Calculated properties

monoclinic Mg3Cd3SeSTe4 in Cm, #8, (2+2) SL | PET-OMat-S (machine-learned potential) | formation energy per atom -0.77 eV/atom
tetragonal Sr2Pt6BC in P4mm, #99, (1+1) SL | DFT-r2SCAN | formation energy per atom -0.49 eV/atom
BaSrAu2Si2 in P-6m2, 1 + 1 superlattice | SevenNet-l3i5 (machine-learned potential) | formation energy per atom -0.62 eV/atom
triclinic Hf4Co2NiPt in P-1, #2, (2+2) SL | MACE-MPA-0 (machine-learned potential) | formation energy per atom -0.63 eV/atom
monoclinic Na2NbCl2Br4 in C2/m, #12 | DFT-r2SCAN | formation energy per atom -1.53 eV/atom
Ti2Co2SiGe in Pmc21, 4 + 4 superlattice | PET-OMat-S (machine-learned potential) | formation energy per atom -0.72 eV/atom
orthorhombic TlAlPSb in Pmm2, #25 | DFT (LDA) (remark: doubtful: it includes the strain energy of another functional's geometry) | formation energy per atom 0.00 eV/atom
tetragonal MoWFe2Pt4 in P4/mmm, #123, (1+1) SL | mBEEF | formation energy per atom -0.39 eV/atom